LiEuTiO4 (Pbcm) by r2SCAN meta-GGA -> enthalpy of formation -3.07 eV/atom